Calculated properties

With r2SCAN, we obtain for a Cu dopant on a Co site in B2 CoSi (site fraction 1/16) a lattice parameter a of 2.770 Å, a mean dopant–neighbour distance over the 8 closest atoms of 2.424 Å and a relative change in volume per atom of 0.646 %.

With r2SCAN, we obtain for AlGa5Sc2 (Pbam, #55) a lattice parameter a of 5.757 Å, a b-axis lattice constant of 11.44 Å and a cell length c of 4.090 Å.